First-principles data

When orthorhombic antiperovskite Ca₃SiO(120) surface (space group #62) is calculated with r²SCAN+rVV10, the surface energy per unit area is 1.13 J/m2.
When CeTh₆HfO₁₆ (space group #216) is calculated with DFT-r2SCAN, the optical dielectric constant is 4.80, the frequency of the lowest-lying optic mode at the zone centre is 81 1/cm and the highest phonon frequency at Γ with the non-analytical term correction is 610 1/cm.
We ran r²SCAN+U on Ba₇Ru₈O₃₂ (space group #1) and found that its formation enthalpy is -1.55 eV atom⁻¹.
We ran r²SCANh on PbCu₁₂Zn₆Ge₅S₂₄ (space group #1) and found that its formation enthalpy is -0.57 eV atom⁻¹.
We ran DFT-r2SCAN on Zr₁₁N₁₂ (space group #166) and found that its K_0 is 231 GPa.
We ran DFT-r2SCAN on Hf₂ZrO₆(102) surface (space group #137) (against: GaN) (remark: about 0.6 eV more on a face of like energy) and found that its ionisation energy I at the semilocal level is 6.95 eV and its semi-local DFT electron affinity (EA) is 2.03 eV.
We ran r²SCAN+rVV10 on Si₂O₃Cl₂ (space group #5) and found that its G is 10 GPa and its E is 23 GPa.
When LaTaC₂ (space group #166) is calculated with r²SCAN+rVV10, the G is 125 GPa and the E is 308 GPa.